Compound  Symmetry  Method  Result
InMgRbBr₆  P-31c, #163  r2SCAN+rVV10  density-of-states mass of conduction electrons 0.79 m_e; effective density of states at the conduction band edge at 300 K 1.8e+19 cm⁻³; energy offset of the second conduction band from the first 0.06 eV; mh 4.2 m_e; effective hole mass for density of states calculations 14 m_e; Nv at 300 K 1.4e+21 cm⁻³
C₂₀H₂₂F₄O₆S₂  C2, #5  r2SCAN+rVV10  density-of-states mass of conduction electrons 8.9 m_e; effective density of states at the conduction band edge at 300 K 6.6e+20 cm⁻³; energy offset of the second conduction band from the first 0.00 eV; mh 24 m_e; effective hole mass for density of states calculations 10 m_e; Nv at 300 K 8.5e+20 cm⁻³
sodium trithiophosphate (Na₃POS₃)  Cmc2₁, #36  r2SCAN  density-of-states mass of conduction electrons 0.73 m_e; effective density of states at the conduction band edge at 300 K 1.5e+19 cm⁻³; energy offset of the second conduction band from the first 0.18 eV; mh 6.3 m_e; effective hole mass for density of states calculations 6.6 m_e; Nv at 300 K 4.2e+20 cm⁻³
ZnN₃H₈Br  P2₁/c, #14  r2SCAN+rVV10  density-of-states mass of conduction electrons 0.40 m_e; effective density of states at the conduction band edge at 300 K 6.4e+18 cm⁻³; energy offset of the second conduction band from the first 1.13 eV; mh 8.9 m_e; effective hole mass for density of states calculations 12 m_e; Nv at 300 K 1.1e+21 cm⁻³
TcFr₂F₆  P-3m1, #164  r2SCAN  density-of-states mass of conduction electrons 33 m_e; effective density of states at the conduction band edge at 300 K 4.7e+21 cm⁻³; spacing of the two lowest conduction bands in the spin channel of the CBM 0.00 eV; effective hole mass for density of states calculations 27 m_e; Nv at 300 K 3.6e+21 cm⁻³; splitting between the top valence band and the next same-spin band 0.00 eV
CuCs₄Sb₂Cl₁₂ layered double perovskite  -  r2SCAN+rVV10  density-of-states mass of conduction electrons 1.9 m_e; effective density of states at the conduction band edge at 300 K 6.4e+19 cm⁻³; spacing of the two lowest conduction bands in the spin channel of the CBM 2.35 eV; mh 1.1 m_e; effective hole mass for density of states calculations 2.3 m_e; Nv at 300 K 8.6e+19 cm⁻³
CaZnAs  C2/m  r2SCAN  density-of-states mass of conduction electrons 1.7 m_e; effective density of states at the conduction band edge at 300 K 5.4e+19 cm⁻³; energy offset of the second conduction band from the first 0.50 eV; mh 0.28 m_e; effective hole mass for density of states calculations 0.57 m_e; Nv at 300 K 1.1e+19 cm⁻³
AlMgAgF₆  P-31c, #163  r2SCAN  density-of-states mass of conduction electrons 0.60 m_e; effective density of states at the conduction band edge at 300 K 1.2e+19 cm⁻³; energy offset of the second conduction band from the first 1.09 eV; mh 6.1 m_e; effective hole mass for density of states calculations 25 m_e; Nv at 300 K 3.1e+21 cm⁻³
C13H10N4  Cc  r2SCAN+rVV10  density-of-states mass of conduction electrons 5.0 m_e; effective density of states at the conduction band edge at 300 K 2.8e+20 cm⁻³; energy offset of the second conduction band from the first 0.13 eV; mh 2.5 m_e; effective hole mass for density of states calculations 5.4 m_e; Nv at 300 K 3.2e+20 cm⁻³
LiScIrSb  F-43m  r2SCAN  density-of-states mass of conduction electrons 1.5 m_e; effective density of states at the conduction band edge at 300 K 4.5e+19 cm⁻³; energy offset of the second conduction band from the first 0.88 eV; mh 0.33 m_e; effective hole mass for density of states calculations 2.2 m_e; Nv at 300 K 8.4e+19 cm⁻³
HfCr₂CaO₆  R3, #146  r2SCAN+U  density-of-states mass of conduction electrons 9.0 m_e; effective density of states at the conduction band edge at 300 K 6.8e+20 cm⁻³; spacing of the two lowest conduction bands in the spin channel of the CBM 0.00 eV; mh 16 m_e; effective hole mass for density of states calculations 20 m_e; Nv at 300 K 2.2e+21 cm⁻³
VAuSe₂  P6₃/mmc, #194  r2SCAN  density-of-states mass of conduction electrons 2.6 m_e; effective density of states at the conduction band edge at 300 K 1e+20 cm⁻³; spacing of the two lowest conduction bands in the spin channel of the CBM 0.00 eV; mh 3.6 m_e; effective hole mass for density of states calculations 5.0 m_e; Nv at 300 K 2.8e+20 cm⁻³